1. Al₂Ni [#164], -0.8% uniaxial strain along [0001]: r2SCAN density of states within about 0.2 eV of the Fermi level 0.387 states/eV per atom
2. Ag12Sn3Sb [Pmm2]: r2SCAN lattice constant a 4.810 Å, lattice constant b 6.056 Å, lattice constant c 10.43 Å, density 9.689 g/cm³, mean distance to the nearest neighbour 2.953 Å, shortest distance from Sn to its first shell of neighbours 2.958 Å